Computed values

Q: What does DFT-r2SCAN give for a Zn atom (neighbours O at 1.91, 1.92, 2.11 and 2.13 Å; nearest metal Ga at 2.88 Å; 3.93 Å from the defect) at an O vacancy (charge +2; the missing O was bonded to 1 In, 1 Ga and 2 Zn; nearest metals Zn at 2.2 Å, Ga at 2.3 Å, Zn at 2.4 Å, In at 2.6 Å and Zn at 3.4 Å) in a-InGaZnO (In:Ga:Zn = 2:1:3) (remark: not checked against measurements; a learned potential made the glass; without the cell's charged background, about 0.2 eV higher per unit of positive charge; with the core hole its sign may differ)?
A: The initial-state Zn 1s core-level binding energy shift relative to the Zn average in the defect-free film is 0.04 eV and the initial-state Zn 1s core-level binding energy shift relative to the same atom in the defect-free structure is 0.59 eV.

Task: estimate the DFT-r2SCAN result for a Zn atom (bonded to 3 O and 1 H; to 4 O without the defect; 1.94 Å from the defect) at an O vacancy holding one H (charge +1; as H on metal; the missing O was bonded to 2 Ga and 1 Zn; nearest metals Ga at 1.8 Å, Zn at 2.1 Å, Ga at 2.8 Å, Zn at 2.9 Å and Ga at 3.2 Å) in amorphous Ga-Zn oxide (Ga:Zn = 1:1) (remark: not checked against measurements; a learned potential made the glass; without the cell's charged background, about 0.2 eV higher per unit of positive charge; with the core hole its sign may differ).
Answer: initial-state Zn 1s core-level binding energy shift relative to the Zn average in the defect-free film 0.94 eV and initial-state Zn 1s core-level binding energy shift relative to the same atom in the defect-free structure 0.76 eV